Computed values

crystal	space group	case	functional	remark	result
a-HfO$_{2}$ with OH coverage of 6.7 nm⁻²	-	C atom (bonded to 3 F and C; C-F 1.33 to 1.38 Å, C-C 1.51 Å) of intact adsorbed hexafluoroacetylacetone (enol), θ = 0.84 nm⁻²	r2SCAN on r2SCAN+rVV10 geometries	one small patch, and a learned potential made the glass; at best metastable, as a reacted form is lower; a bond of the surface opens; less sure, as electrons probably drifted into a level that the hole pulls down	Bader charge of C (with the core hole, counting its charge) 0.83 e; adsorbate's gain of Bader electrons with the core hole (which overstates the charge transfer) 0.18
adsorbate-free Ru(0001)	-	C atom (bonded to 3 H and C; one of 3 alike) of intact adsorbed tBuCOOH, θ = 0.99 nm⁻²	r2SCAN on r2SCAN+rVV10 geometries	the hole is probably overscreened in this small cell; a charge-transfer final state, so the main line may lie higher	Bader charge of C (with the core hole, counting its charge) -1.14 e; adsorbate's gain of Bader electrons with the core hole (which overstates the charge transfer) 0.51
α-cristobalite SiO$_{2}$ (101) with silanol number α$_{OH}$ = 4.9 nm⁻² (single silanols)	-	C atom (in C2H5Cl3Mo; bonded to 3 H and C) of the adsorbed product of the step O-MoCl4* + BEt3 → O-MoEtCl3* + BEt2Cl (earlier: MoCl5 binds at O-H and loses Cl as HCl), θ = 0.61 nm⁻²	r2SCAN on r2SCAN+rVV10 geometries	the product may have lower forms	Bader charge of C (ground state) 0.03 e; Bader charge of C (with the core hole, counting its charge) -1.13 e; adsorbate's gain of Bader electrons with the core hole (which overstates the charge transfer) 0.10
4H-carborundum	P6$_{3}$mc, No. 186	vacancy–vacancy defect pair (V$_\text{C}$–V$_\text{C}$), 4H polytype, charge -2, on the C site with 4 Si at 1.89 Å, atom: C with 4 Si at 1.84 to 1.89 Å, 3.2 Å from the defect	r²SCAN	the vacancy's electrons may be shared out unevenly	Bader charge of C (ground state) -2.78 e; change in the Bader charge of C (from the perfect crystal) -0.05 e
(110) surface of molybdenum with a 2×1 superstructure of oxygen in threefold hollows at half-monolayer coverage	-	C atom (in C3H9Si; bonded to 3 H and Si; one of 3 alike) of reacted SiHMe3 (split into C3H9Si (on O) and H (on Mo)), θ = 0.89 nm⁻²	r2SCAN on r2SCAN+rVV10 geometries	other products may be lower	Bader charge of C (ground state) -0.77 e; Bader charge of C (with the core hole, counting its charge) -1.42 e; adsorbate's gain of Bader electrons with the core hole (which overstates the charge transfer) 0.20; range of the initial-state C 1s shifts over the like atoms (highest less lowest) 0.14 eV
bare Si(100) in the p(2×2) buckled-dimer reconstruction	-	C atom (bonded to 3 C) of intact adsorbed Pt(MeCp)Me3, θ = 0.85 nm⁻²	r2SCAN on r2SCAN+rVV10 geometries	partly dissociated, with a bond stretched by over 18%; at best metastable, as a reacted form is lower	Bader charge of C (ground state) -0.09 e
β-Si$_{3}$N$_{4}$(0001) slab terminated by 6.0 NH$_{2}$ and 6.0 NH per square nanometer of surface	-	C atom (in C7H14HfN3; bonded to 3 H and N; one of 2 alike) of the adsorbed product of the step N-Hf(C5H5)(NMe2)2* + N2H4 → N-Hf(C5H5)(NMe2)(NHNH2)* + HNMe2 (earlier: HfCp(NMe2)3 binds at N-H and loses NMe2 as HNMe2), θ = 0.67 nm⁻²	r2SCAN on r2SCAN+rVV10 geometries	the product may have lower forms	Bader charge of C (ground state) 0.39 e; Bader charge of C (with the core hole, counting its charge) -0.76 e; adsorbate's gain of Bader electrons with the core hole (which overstates the charge transfer) 0.11; range of the initial-state C 1s shifts over the like atoms (highest less lowest) 0.09 eV
bare Al(111)	-	C atom (bonded to H and 2 C; one of 5 alike) of intact adsorbed aniline, coverage 0.91 per nm²	r2SCAN on r2SCAN+rVV10 geometries	-	Bader charge of C (ground state) -0.08 e; Bader charge of C (with the core hole, counting its charge) -1.27 e; adsorbate's gain of Bader electrons with the core hole (which overstates the charge transfer) 0.79; range of the initial-state C 1s shifts over the like atoms (highest less lowest) 0.19 eV
pristine RuAl(110)	-	C atom (in C5H5Mg; bonded to H, 2 C and Mg; one of 5 alike) of reacted MgCp2 (split into C5H5Mg (on Al and Ru) and C5H5 (on Ru)), θ = 1.00 nm⁻²	r2SCAN on r2SCAN+rVV10 geometries	other products may be lower	Bader charge of C (ground state) -0.24 e; range of the initial-state C 1s shifts over the like atoms (highest less lowest) 0.07 eV
hydroxylated m-ZrO$_{2}$(-111) slab with 4.5 bridge-bonded OH per nm² of surface	-	C atom (in C6H4N3; bonded to H and 2 C; one of 4 alike) of reacted benzotriazole (split into C6H4N3 (on Zr) and H (on O)), θ = 0.75 nm⁻²	r2SCAN on r2SCAN+rVV10 geometries	other products may be lower	Bader charge of C (ground state) -0.07 e; Bader charge of C (with the core hole, counting its charge) -1.23 e; adsorbate's gain of Bader electrons with the core hole (which overstates the charge transfer) 0.12; range of the initial-state C 1s shifts over the like atoms (highest less lowest) 0.10 eV
α-Al$_{2}$O$_{3}$ (0001) (hydroxylated, bridging OH: 15.3 nm⁻²)	-	C atom (in C4H12NSi; bonded to N and 3 C) of the adsorbed product of the step O-H* + SiH2(NHtBu)2 → O-SiH2(NHtBu)* + tBuNH2, θ = 0.73 nm⁻²	r2SCAN on r2SCAN+rVV10 geometries	the product may have lower forms	Bader charge of C (ground state) 0.43 e; Bader charge of C (with the core hole, counting its charge) -0.68 e; adsorbate's gain of Bader electrons with the core hole (which overstates the charge transfer) 0.09
dimerized (100) surface of Si$_{0.5}$Ge$_{0.5}$ with (2×1) periodicity and one hydrogen atom adsorbed on each dimer atom	-	C atom (in C2H2F3O2; bonded to H, 2 O and C) of reacted CF3COOH (turned into C2H2F3O2 (with H from the slab, on Si)), θ = 0.82 nm⁻²	r2SCAN on r2SCAN+rVV10 geometries	one random arrangement of the alloy; other products may be lower	Bader charge of C (ground state) 1.18 e; Bader charge of C (with the core hole, counting its charge) 0.02 e; adsorbate's gain of Bader electrons with the core hole (which overstates the charge transfer) 0.18
pristine AlN(10-10)	-	C atom (in C5H7O2; bonded to 3 H and C; C-C 1.53 Å) of reacted acetylacetone (enol) (split into C5H7O2 (on Al and N) and H (on N)), θ = 1.08 nm⁻²	r2SCAN on r2SCAN+rVV10 geometries	other products may be lower	Bader charge of C (ground state) 0.01 e; Bader charge of C (with the core hole, counting its charge) -1.10 e; adsorbate's gain of Bader electrons with the core hole (which overstates the charge transfer) 0.22